Simulation summary

Compound	Space group	System	Functional	Ionization potential (IP) [eV]	lab value
(022̄1)-oriented K₂Cd₃Te₄ surface	#164	-	r2SCAN+rVV10	4.66	-
(0001)-oriented K₂Ca(SO₄)₂ surface	#166	-	r2SCAN meta-GGA	4.84	-
MgZn2Be3S6	Pna21	(100) surface	r2SCAN meta-GGA	6.64	-
(213̄1)-oriented La₆TcO₁₂ surface	#148	-	r2SCAN meta-GGA	4.23	-
(112)-oriented silver aluminium sulfide surface	#115	-	r2SCAN+rVV10	6.20	-
(100)-oriented WMoSe₂S₂ surface	#51	-	r2SCAN+rVV10	5.42	-
(001)-oriented HfSiS₄ surface	#12	-	r2SCAN meta-GGA	6.90	-
Sc2O3	R-3m	(0001) surface	r2SCAN meta-GGA	8.14	-
(110)-oriented BeZnGa₂As₂Te₂ surface	#17	-	r2SCAN meta-GGA	5.29	-
(100)-oriented LaBr₂Cl surface	#11	-	r2SCAN+rVV10	7.57	-
(100)-oriented copper(I) oxide surface	#12	-	r2SCAN+U+rVV10	4.98	Cu2O (Pn-3m): ionisation energy = 5.15 eV (photoemission threshold)
LuMg2O2(BO3)	Pbam	(201) surface	r2SCAN+rVV10	5.13	-
(101̄)-oriented Be₂NiAl₂GeO₈ surface	#14	-	r2SCAN+U	6.53	-
CsReSiN4	P-3m1	(0001) surface	r2SCAN+rVV10	4.11	-
CaCdBe(SO4)F4	I-4m2	(100) surface	r2SCAN meta-GGA	8.06	-
RbScTe2	I4/mcm	(100) surface	r2SCAN+rVV10	5.68	-